Simulation summary

Within r2SCAN+D3(BJ)-ATM+SOC, the (11-20) surface of LuTeH (P-6m2) (9.6 Å film) is found to have an ionization potential (IP) of 4.93 eV.
A (110) slab of tetragonal WRu$_{2}$Si (No. 123) (4.0 Å slab) was studied in HSE, where its computed band gap E$_{g}$ equals 0.00 eV.
Within HSE, Sc8AgAu3Hg2Al2 (Cm) is found to have a computed band gap E$_{g}$ of 0.00 eV.
Within r²SCAN, a (10$\bar{1}$1) slab of rhombohedral PtCu$_{6}$ (No. 166) (10.4 Å slab) is found to have an average nearest-neighbor distance ⟨d$_{NN}$⟩ of 2.399 angstrom, a distance between the top and bottom atomic planes of the slab of 9.436 angstrom and a separation of the closest pair of atoms of 2.308 angstrom.
Within GGA-PBEsol, the (101) surface of TlSe-type TlInTe2 (I4/mcm) (10.8 Å film) is found to have an E$_{surf}$ of 0.41 J/m2.
Within WC, orthorhombic Zr$_{3}$NbTi$_{2}$Ge$_{4}$ (No. 38) is found to have a DOS within ~0.4 eV of E$_{F}$ of 0.770 states/eV per atom.
A (010) slab of monoclinic CuNi$_{3}$Sn$_{2}$Sb (No. 8) (4.0 Å slab) was studied in BEEF-vdW, where its E$_{vac}$ − E$_{F}$ equals 4.68 eV.
A (11$\bar{2}$0) slab of trigonal CsCdBiBr$_{6}$ (No. 149) (3.6 Å slab) was studied in HSE, where its ionization potential (IP) equals 7.16 eV.